Calculated properties

| crystal | space group | theory | energy above the ground-state hull [meV/atom] | cohesion energy [eV/atom] | density ρ [g/cm³] | experiment |
|---|---|---|---|---|---|---|
| RhF5 | C2/c | r2SCAN+rVV10 | 39 | 3.22 | 4.43 | RhF5 (P21/c): density = 3.95 g/cm³ |